Computed values

| compound | space group | case | method | remark | result |
|---|---|---|---|---|---|
| LiZnInSe3 | P1 | - | r²SCAN+D3(BJ)-ATM | - | volume per atom 25 Å3/atom |
| CuInSiGeO6 | R3 | - | RPA@r²SCAN | - | heat of formation -1.8 eV per atom |
| CaMgPO4F | C2/c | +3.38% shear strain between [100] and [010] | MACE-MPA-0 (machine-learned potential) | - | strain energy per atom 1.037 meV per atom; shear component of the stress tensor 1.405 GPa |
| ordered Hf0.5Ti0.5Ag | P4mm | - | RPA@r²SCAN | - | heat of formation -0.1 eV per atom |
| NiW3B4 | Cm | - | AM05 | - | mean density of states in a window of roughly ±0.2 eV centred on E_F 0.376 states/eV per atom |
| ordered NiTe0.25S0.75 | Pm | - | r²SCAN+rVV10 | - | volume per atom 17 Å3/atom |
| BaSrBiVO6 | R3 | - | PET-OMat-S (machine-learned potential) | - | lowest zone-center optical phonon frequency (negative if imaginary) 94.84 cm^-1 |
| Zr4Si2CN | P-3m1 | -2.25% biaxial strain in the (0001) plane | MACE-MPA-0 (machine-learned potential) | without LO-TO splitting | highest Γ-point phonon frequency 457 cm^-1 |